lithium beryllium arsenide (LiBeAs) (space group P4/nmm), +2.25% biaxial strain in the (110) plane, other dimensions held
functional: PBE
mean nearest-neighbor separation: 2.484 angstrom
smallest first-neighbour distance of lithium: 2.746 angstrom
longest Li bond length in the first coordination shell: 2.902 angstrom

intermetallic MnFe3 (space group P4/mmm)
functional: PBE
remark: doubtful
relative energy E_rel (reference: Cmmm structure): -72.67 meV per atom